AuSe2O5 (C2/c), at 300 K; r2SCAN+rVV10; 3rd-order/2nd-order force ratio in percent for thermal displacements with classical statistics: 16; percent 4-phonon contribution to τ⁻¹ of heat-carrying phonons: 8; tunnelling contribution as a percentage of thermal conductivity: 8
Sr2C3 (Fdd2); r2SCAN + SOC (remark: The undoped crystal's own electrons and holes change the coefficient by 10 μV/K or more up to 10¹⁸ per cm³ at 900 K, and the second set's often at heavier doping and lower temperature too. Those values hang on the gap, and on giving electrons and holes the same relaxation time. r2SCAN usually makes a gap too narrow. HSE06 gives these bands a gap of 1.70 eV); intrinsic carrier concentration at 900 K: 1e+17 cm^-3
BiGeF₇ (P2₁, No. 4); r²SCAN (remark: signs depend on the cell's orientation); electronic EO coefficient r12^el: -0.22 pm/V; electronic EO coefficient r22^el: 0.20 pm/V; electronic EO coefficient r61^el: -0.22 pm/V; electronic EO coefficient r43^el: -0.05 pm/V; electronic EO coefficient r32^el: -0.05 pm/V; electronic EO coefficient r63^el: -0.06 pm/V
SrSb (P-62m, No. 189); r2SCAN+rVV10; Sr RMS displacement per axis at 298 K: 0.107 Å; Sb RMS displacement per axis at 298 K: 0.106 Å
Y₂GeMoO₈ (I-4, No. 82); r²SCAN (remark: signs depend on the cell's orientation); electronic EO coefficient r41^el: -0.66 pm/V; electronic EO coefficient r63^el: -0.61 pm/V; electronic EO coefficient r51^el: -0.28 pm/V; electronic EO coefficient r13^el: -0.26 pm/V
TaCu₃Se₃S (R3m, No. 160), holes; r2SCAN + SOC; S at carrier concentration 1e+18 cm⁻³ and T = 300 K: 531 uV/K; S at carrier concentration 1e+19 cm⁻³ and T = 300 K: 340 uV/K; S at carrier concentration 1e+20 cm⁻³ and T = 300 K: 185 uV/K; S at carrier concentration 1e+21 cm⁻³ and T = 300 K: 69 uV/K
CaPdIrO6 (P-31c), at 600 K; r²SCAN; median speed of heat-carrying phonons along the highest-κ direction: 2.3 km s⁻¹; median relaxation time of heat-carrying phonons along the highest-κ direction: 5.7 ps
In₂AsP (P-4m2, No. 115), holes; r2SCAN + SOC (remark: The undoped crystal's own electrons and holes change the coefficient by 10 μV/K or more up to 10¹⁸ per cm³ at 600 K and up to 10¹⁹ at 900 K, and the second set's often at heavier doping and lower temperature too. Those values hang on the gap, and on giving electrons and holes the same relaxation time. r2SCAN usually makes a gap too narrow. HSE06 gives these bands a gap of 0.81 eV); max. power factor/τ (Seebeck magnitude ≥ 100 μV/K, T = 300 K): 7.7 ×10¹⁰ W/(m K² s); max. power factor/τ (Seebeck magnitude ≥ 100 μV/K, T = 600 K): 34 ×10¹⁰ W/(m K² s)
PdCrSnO6 (P42nm); r²SCAN; palladium phonon band centre: 267 cm^-1; chromium phonon band centre: 313 cm^-1; tin phonon band centre: 205 cm^-1; oxygen phonon band centre: 471 cm^-1
CrAlF₅ (Immm, No. 71); r2SCAN+U and HSE06; frequency of the strongest IR mode: 636 cm^-1; absolute infrared intensity of the most intense band: 710 km/mol; sum of infrared (IR) band intensities: 2347 km/mol; wavenumber of the highest-lying longitudinal polar phonon: 798 cm^-1
Rb3BAs2 (C2/c), holes; HSE06 + SOC; S at carrier concentration 1e+18 cm⁻³ and T = 300 K: 578 uV/K; S at carrier concentration 1e+19 cm⁻³ and T = 300 K: 382 uV/K; S at carrier concentration 1e+20 cm⁻³ and T = 300 K: 197 uV/K; S at carrier concentration 1e+21 cm⁻³ and T = 300 K: 68 uV/K
tin monotelluride (Pnma, No. 62), conduction electrons; HSE06 + SOC; S at carrier concentration 1e+18 cm⁻³ and T = 900 K: -129 uV/K; S at carrier concentration 1e+19 cm⁻³ and T = 900 K: -267 uV/K; S at carrier concentration 1e+20 cm⁻³ and T = 900 K: -176 uV/K; S at carrier concentration 1e+21 cm⁻³ and T = 900 K: -78 uV/K